DFT results

## Ti2NbPd (P4/mmm)
r2SCAN+rVV10 results
compression modulus: 157 GPa

## A15 Nb3Al (Pm-3n)
DFT (r2SCAN) results
γ (most stable face and termination): 2.10 J m⁻²

## TaNb2Ru3(001) slab (Pmma)
DFT (r2SCAN) results
work function: 4.47 eV

## UCo2Si2(001) slab (I4/mmm)
DFT (r2SCAN) results
surface energy: 1.99 J m⁻²

## Mg8Sn (I4/mmm)
DFT (r2SCAN) results
formation energy: -0.04 eV atom⁻¹

## SrCu2Ga(11-26) slab (R-3m)
DFT (PBEsol) results
work function: 3.35 eV

## K2BaBi3O9 (P-3m1)
DFT (r2SCAN) results
crystallographic density D_x: 7.16 g cm⁻³
formation energy with respect to competing phases: 2 meV per atom
E_coh per atom: 3.94 eV atom⁻¹
density of states at the Fermi level: 0.05 per eV per atom

## Zr4SiAs(001) slab (P4/mcc)
DFT (r2SCAN) results
surface energy: 1.92 J m⁻²

## Pr2CuGa3 (P6/mmm)
DFT (r2SCAN) results
volume per atom: 22.3 Å^3/atom

## NiRhSi2 (Pmc2_1)
DFT (r2SCAN) results
compression modulus: 192 GPa

## Ti2AlGe3 (Amm2), (001) surface
RPBE results
remark: on the first side of (001), next to Ge and Ti, at a higher saddle than the lowest, with the bond at 1.26 Å
N2 dissociation TS energy (RPBE): 1.723 eV

## rock-salt CaO (Fm-3m)
DFT (r2SCAN) results
crystallographic density D_x: 3.39 g cm⁻³
formation energy with respect to competing phases: -968 meV per atom
E_coh per atom: 5.68 eV atom⁻¹
measured: density 3.34 g/cm³ (cubic, 298 K), cohesive energy 1062 kJ/mol (heats of formation)

## Ag2Zn2TeO6 (C2/m)
G0W0 from r2SCAN (with r2SCAN's spin-orbit coupling added) results
computed minimum direct band gap (G0W0+SOC): 2.65 eV
computed E_g,dir − E_g (G0W0+SOC): 0.13 eV

## Y6Rh2C (P21/c), (10-2) surface
DFT (r2SCAN) results
remark: on (10−2), next to Rh and Y
E_FS(H2 dissociation, adjacent fragments, r²SCAN): -1.78 eV

## In3GaP4(100) slab (P-43m)
DFT (r2SCAN) results
remark: on (100), next to In and P
E_a(H2(g) dissociative adsorption, r2SCAN): 0.567 eV
E_FS(H2 dissociation, adjacent fragments, r²SCAN): -0.45 eV
H2 dissociation TS energy (r2SCAN): 0.57 eV

## YAgSi (P-62m), neutral yttrium vacancy defect, Y-rich
DFT (r2SCAN) results
E_f: 4.09 eV

## Rh5Si3 (Pbam)
r2SCAN, from the Fermi surface results
mean intraband plasma frequency: 2.75 eV

## Sc11Ga20VO48 (F222)
DFT (r2SCAN) results
shear modulus: 85 GPa
tensile modulus: 219 GPa

## BaAu2SiSe4 (C222_1)
hybrid DFT (HSE06) results
computed E_g^dir: 1.90 eV
computed E_g (with SOC): 1.53 eV

## LuOI (P4/nmm)
DD-r2SCANH with spin-orbit coupling results
computed E_gap: 4.78 eV

## BeCdSi2P4 (I-4)
DFT (r2SCAN) results
volume per atom: 18.9 Å^3/atom

## ZnGa (Cmcm), helium interstitial defect
DFT (r2SCAN) results
lattice volume expansion due to a single helium interstitial: 46.2 Å3
change in total magnetic moment of the cell on adding one He atom: 0.00 μ_B

## Ni(ClO4)2 (R-3)
r2SCAN+U+rVV10 results
exfoliation energy (E_exf): 12.13 meV Å⁻²

## Ba2NbO4 (I4/mmm)
DFT (r2SCAN) results
maximum local magnetic moment: 0.26 μ_B
spontaneous magnetization: 0.00 T
magnitude of the spin polarisation P at the Fermi energy: 0.00 %
magnetic energy difference ΔE = E_other − E_FM (lowest-energy other order): -10 meV per magnetic atom